First-principles data

According to PET-MAD-S 1.6 (machine-learned potential), Hg2SeTe [Pmc21] has a formation energy per atom of -0.23 eV atom⁻¹.
At the MACE-MPA-0 (machine-learned potential) level, orthorhombic TiTa3Mo4 [Cmm2, no. 35] shows a formation energy per atom of -0.07 eV atom⁻¹.